Cd₄S₃Se (No. 160) was studied in DFT (PBE), where its mean electron mass equals 0.10 m_e. SnGeSiN₄ (No. 6) (under +3.6% shear between [010] and [001]) was studied in DFT (PBE), where its mean electron mass equals 0.26 m_e. Within DFT (r2SCAN), SrPbTi2O6 (I-42m) (remark: doubtful) is found to have a mean electron mass of 0.67 m_e. Within DFT (PBE), sodium lithium selenide (NaLi₃Se₂) (No. 67) is found to have a mean electron mass of 0.59 m_e. Within PBE+D3(BJ), BiNbC2 (P63mc) is found to have a mean electron mass of 0.46 m_e. strontium iron iridium oxide (Sr₃FeIrO₆) (No. 167) was studied in DFT (PBEsol) (remark: doubtful: the gap is so narrow that the bands may be inverted), where its mean electron mass equals 0.48 m_e. Within DFT (LDA), Al₄Te₂SeS (No. 156) is found to have a mean electron mass of 0.45 m_e. M'-type YTaO₄ was studied in DFT (PBEsol), where its mean electron mass equals 1.68 m_e.